Simulation summary

At the optB88-vdW level, a cadmium dopant on an indium site in Nb2InC MAX phase (space group P63/mmc) (25% Cd) shows a density of states N(E) averaged over approximately EF ± 0.4 eV of 0.429 states/eV per atom.
According to PBEsol, a neutral Lu interstitial in fluorite-type LuH2 (space group Fm-3m) (24-atom cell) (remark: doubtful) has a density of states N(E) averaged over approximately EF ± 0.4 eV of 0.309 states/eV per atom.
According to rev-vdW-DF2, a neutral Au vacancy in Pd2Au (space group Immm) (27-atom cell) (remark: doubtful) has a density of states N(E) averaged over approximately EF ± 0.4 eV of 1.130 states/eV per atom.
At the r2SCAN+rVV10 level, a neutral cobalt-on-nickel antisite in Co2 Ni1 Si6 (space group P-3m1) (36-atom cell) (remark: doubtful) shows a density of states N(E) averaged over approximately EF ± 0.4 eV of 0.236 states/eV per atom.
At the r2SCAN level, Sb substituting for Ge (site 3 of 5) in WGeSi (space group Cm) (6.67% Sb) shows a density of states N(E) averaged over approximately EF ± 0.4 eV of 0.162 states/eV per atom.
At the r2SCAN level, a neutral carbon vacancy (site 3 of 3) in C5 Ti8 (space group R-3m) (26-atom cell) shows a density of states N(E) averaged over approximately EF ± 0.4 eV of 0.557 states/eV per atom.
At the optB88-vdW level, a neutral germanium-on-lead antisite (next to 2 Ge and 2 Pb) in Ge1 Pb2 (space group I-4m2) (30-atom cell) shows a density of states N(E) averaged over approximately EF ± 0.4 eV of 0.303 states/eV per atom.
According to optB88-vdW, Hg1 Pd1 Pt1 Te3 (space group C2/m) has a density of states N(E) averaged over approximately EF ± 0.4 eV of 0.305 states/eV per atom and a mixing enthalpy with respect to P-3m1 Pt2HgTe3 and P-3m1 Pd2HgTe3 of 3.146 meV atom⁻¹.
According to revTPSS, CuNi2O4 (space group Fd-3m) has a density of states N(E) averaged over approximately EF ± 0.4 eV of 0.481 states/eV per atom, a spin polarisation near the Fermi level of 83.52 % and a max. atomic spin moment ms of 0.540 μB.
According to PBEsol, Al2 Ni1 Ru1 (space group P4/mmm) (under -3% of biaxial strain in the (001) plane) has a density of states N(E) averaged over approximately EF ± 0.4 eV of 0.400 states/eV per atom.
At the PBE+D3(BJ) level, a chlorine dopant on a tellurium site (site 1 of 3) in Hf2 Se3 Te3 Zr1 (space group P3m1) (8.33% Cl) (remark: doubtful) shows a density of states N(E) averaged over approximately EF ± 0.4 eV of 0.250 states/eV per atom.
At the LDA level, an aluminum dopant on a gallium site (6-fold site) in ordered In0.5Ga0.5Sb (space group Cm) (1 in 8) shows a density of states N(E) averaged over approximately EF ± 0.4 eV of 0.404 states/eV per atom.